First-principles data

* AlTaO4 (aluminum tantalate) [P-4m2]: r2SCAN (remark: doubtful: it includes the strain energy of another functional's geometry) formation energy per atom -3.01 eV/atom
* InScN2 [R3m]: LDA formation energy per atom -1.10 eV/atom
* SnZnSSe [P-6m2]: PET-MAD-S 1.6 (machine-learned potential) (remark: doubtful: it includes the strain energy of another functional's geometry) formation energy per atom -0.55 eV/atom
* TaPbSe2S2, sheet: PBE (remark: doubtful: it includes the strain energy of another functional's geometry) formation energy per atom -0.54 eV/atom
* Y5Ni15B4 [P4/mmm]: PBE formation energy per atom -0.41 eV/atom
* BiIn3O6 [R3]: MACE-MPA-0 (machine-learned potential) formation energy per atom -1.61 eV/atom
* GaSiN2 [P63/mmc]: PET-OMat-S (machine-learned potential) formation energy per atom 0.10 eV/atom
* Y2AgGa [P4/mmm]: PBE formation energy per atom -0.49 eV/atom
* Sr3P4 [Fdd2]: MACE-MPA-0 (machine-learned potential) formation energy per atom -0.94 eV/atom
* cubic perovskite cesium niobate: LDA formation energy per atom -2.70 eV/atom
* CGeSi14 [P-42m]: PET-OMAD-S (machine-learned potential) formation energy per atom 0.06 eV/atom
* SnGeSe2 [P4mm]: PBE (remark: doubtful: it includes the strain energy of another functional's geometry) formation energy per atom -0.14 eV/atom